DFT results

compound, space group, system, theory, result
Co4Pt3Cu5, Pmm2, -, GGA-PBE, computed VBM–CBM gap 0.00 eV
rhombohedral strontium nitride chloride, "R-3m, #166", "In substituting for Sr, sublattice concentration 1/14", GGA-PBE, computed widest DOS gap near the Fermi level E_F 0.745 eV; computed highest occupied to lowest unoccupied eigenvalue gap 0.064 eV
rhombohedral ordered ZnS0.25Se0.75, "R3m, #160", "(11-20) surface, 7.9 Å thick layer", GGA-PBEsol, IP 5.78 eV
orthorhombic ordered NbAs0.5P0.5, "Imm2, #44", "(100) surface, 6.7 Å thick layer", GGA-PBEsol, mean nearest-neighbour (NN) spacing 2.468 angstrom; separation of the film's two opposite outermost atomic planes 5.255 angstrom; shortest interatomic distance 2.371 angstrom
wurtzite magnesium oxide, -, "neutral Mg-site vacancy, 48 atoms per supercell", r²SCAN, total magnetic moment per cell 2 μB; largest local magnetic moment (spin contribution) 0.481 μB
W3MoO12, P4mm, "neutral W vacancy (site 2 of 3), 32-atom cell", GGA-PBEsol, average outward movement of the atoms coordinating the defect site -0.369 angstrom; largest displacement magnitude among host-lattice atoms 1.767 angstrom
monoclinic CoNi3Si4, "Pm, #6", "+2% biaxial strain in the (100) plane, indexed on the ordered cell", GGA-PBEsol, N(E) within ~0.4 eV of E_F 0.302 states/eV per atom
rhombohedral ordered Hf0.2Zr0.8N, "R-3m, #166", -, MACE-MPA-0 (machine-learned potential), G_Hill 128.2 GPa; Young's modulus (Voigt–Reuss–Hill average) 329.4 GPa; stiffness matrix element C11 417.5 GPa; stiffness matrix element C12 161.4 GPa; stiffness matrix element C13 185.7 GPa; stiffness matrix element C33 392.9 GPa